Simulation summary

We ran DFT-HSE06 on Sr7NiTi6Ir2O24 (P1, no. 1) and found that its largest atom-resolved magnetic moment is 1.65 μ_B, its saturation magnetic polarisation J_s is 0.00 T and its magnetic energy difference ΔE = E_other − E_FM (lowest-energy other order) is -2 meV per magnetic atom.

When Ba8AgTa7O16N8 (P4mm) is calculated with DFT-r2SCAN (remark: the magnetic order is undecided), the largest atom-resolved magnetic moment is 0.76 μ_B, the saturation magnetic polarisation J_s is 0.00 T, the magnitude of the spin polarization at the Fermi level is 0.00 % and the magnetic energy difference ΔE = E_other − E_FM (lowest-energy other order) is -3 meV per magnetic atom.

We ran r2SCAN+U on Ho8Cr7O28(SO4) (I222, no. 23) (remark: 4f moments left out) and found that its largest atom-resolved magnetic moment is 1.44 μ_B, its saturation magnetic polarisation J_s is 0.15 T and its magnetic energy difference ΔE = E_other − E_FM (lowest-energy other order) is 4 meV per magnetic atom.

We ran PBE0 on MnZr8Si7O32 (C2) (remark: the magnetic order is undecided) and found that its largest atom-resolved magnetic moment is 2.41 μ_B and its saturation magnetic polarisation J_s is 0.07 T.

When Sr3Te4 (C2/m) is calculated with r2SCAN+rVV10, the largest atom-resolved magnetic moment is 0.58 μ_B, the saturation magnetic polarisation J_s is 0.00 T and the magnetic energy difference ΔE = E_other − E_FM (lowest-energy other order) is -5 meV per magnetic atom.

We ran r2SCAN0 on strontium bismuth zirconium oxide (Sr8BiZr7O24) (P-1, no. 2) and found that its largest atom-resolved magnetic moment is 0.16 μ_B and its saturation magnetic polarisation J_s is 0.02 T.

When Pb16RhTi15O48 (I4mm) is calculated with DFT-r2SCAN (remark: the magnetic order is undecided), the largest atom-resolved magnetic moment is 0.42 μ_B, the saturation magnetic polarisation J_s is 0.01 T and the magnetic energy difference ΔE = E_other − E_FM (lowest-energy other order) is 0.0 meV per magnetic atom.

We ran DFT-r2SCAN on the Hf-Fe-Pb compound Hf6FePb2 (P-62m, no. 189) (remark: the magnetic order is undecided) and found that its largest atom-resolved magnetic moment is 1.49 μ_B, its saturation magnetic polarisation J_s is 0.00 T, its magnitude of the spin polarization at the Fermi level is 0.00 % and its magnetic energy difference ΔE = E_other − E_FM (lowest-energy other order) is -4 meV per magnetic atom.